First-principles data

the reaction Rh(cod)(Cp)* + O* → Rh(cod)* + cyclo[CH(O)CHCHCHCH]* on Rh(211), cod: 1,5-cyclooctadiene; r2SCAN+rVV10//rev-vdW-DF2 (remark: this method puts whole depositions too far uphill; an adsorbate's ring lies on the surface, and has nearly left its metal; the slab's lower magnetic state isn't used); reaction energy for separately adsorbed reactants and products: -0.71 eV